DFT results

Cs3NiCoO5 (space group P1) was studied in r²SCAN+U, where its density ρ equals 4.31 g/cm³.
V₂Sr₇O₁₀ (space group I4/mmm) was studied in r²SCAN+U, where its density ρ equals 4.93 g/cm³ and its electronic density of states at the Fermi level N(E_F) equals 0.159 per eV per atom.
FeLuB₄ (space group Cmmm) was studied in r2SCAN meta-GGA, where its density ρ equals 8.30 g/cm³, its energy relative to competing phases equals -46 meV atom⁻¹, its cohesive energy E_c equals 6.24 eV/atom and its electronic density of states at the Fermi level N(E_F) equals 0.20 per eV per atom.
Be₂YSi₂ (space group I4/mmm) was studied in r2SCAN meta-GGA, where its density ρ equals 3.67 g/cm³, its energy relative to competing phases equals 126 meV atom⁻¹, its cohesive energy E_c equals 4.55 eV/atom and its electronic density of states at the Fermi level N(E_F) equals 0.33 per eV per atom.